MgCdTe2 [Pmc21] was studied in PET-OMat-S (machine-learned potential), where its ΔE_f equals -0.67 eV per atom. Mg3Pd6Ag2Au [C2/m, monoclinic] (under biaxial strain of +1.6% in the (001) plane, other dimensions fixed) was studied in optB88-vdW, where its average DOS within approximately ±0.4 eV of the Fermi level equals 0.380 states/eV per atom. Within LDA+SOC, CaMgSbH [P4/nmm] is found to have a VRH shear modulus G of 31.19 GPa, a Young's modulus (Voigt–Reuss–Hill average) of 76.28 GPa, a stiffness matrix element C11 of 99.07 GPa, a stiffness matrix element C12 of 18.96 GPa, a stiffness matrix element C13 of 26.56 GPa and a stiffness matrix element C33 of 72.68 GPa. Zr3Au6Fe2Co [C2/m] (on the lattice of Zr3Ir6Fe2Co) was studied in PBEsol (remark: without LO-TO splitting), where its highest Γ-point phonon frequency equals 272 cm⁻¹. α-NSe was studied in r2SCAN+D3(BJ), where its distance from nitrogen to the closest atom in its first coordination shell equals 1.784 angstrom and its maximum first-shell bond length around nitrogen equals 1.791 angstrom. Within HSE06, YGa3N4 [R3m] is found to have a calculated E_g (direct) of 2.543 eV. Within HSE12, NbAl [Fd-3m, cubic] (remark: without LO-TO splitting) is found to have a highest Γ-point phonon frequency of 309 cm⁻¹. Ni4GaAl3 [P4/mmm] was studied in PBEsol, where its room-temperature resistivity equals 7.0 micro-ohm cm.